Computed values

- C4H7ClN2Na2O4S (Imma, #74): r²SCAN+rVV10 m*_h,a 1.4 m₀, m_h* (∥ c) 6.7 m₀
- Ba3GeO5 (P4/ncc, #130): r²SCAN effective hole mass parallel to the ab plane 1.0 m₀
- C24H28N4O4 (P-1): r²SCAN+rVV10 m_h at 4° to [001] 6.4 m₀, hole mass 6° off the bc-plane normal 38 m₀
- Li5BrO6 (C2/m): r²SCAN effective hole mass parallel to b 1.8 m₀, hole mass m_h at 9 degrees from [101] 2.0 m₀, hole mass m_h at 8 degrees from [10−1] 6.3 m₀